Calculated properties

hafnium zirconate [Pc], Ta dopant on a Hf site (Ta_Hf), N↑ − N↓ equivalent to 0 μB at q = -3 and 1 μB at q = -4 by DFT (r2SCAN) (remark: one charge would lose its carrier to a band; the host also self-traps holes; such values missed their lab check) => FWHM at 0 K of the luminescence from hole capture by a centre of charge -4 0.40 eV